## hydrogenated amorphous silicon carbonitride (SiCN:H) with 39% H (modelled as Si36N22C28H54), reaction Si-C + HBr → Si-Br + H-C of one molecule with one Si-C bond, at one 1.92 Å bond picked for a low transition state, with the attacked Si bonded to 2 N and 2 C, and the leaving C to 1 H and 3 Si at angles of 93°, 102° and 146° to the bond, before the molecule comes
r²SCAN+rVV10 results
remark: the glass is a bond-switching model
Bader charge of the attacked Si: 2.87 e
Bader charge of the leaving C: -2.11 e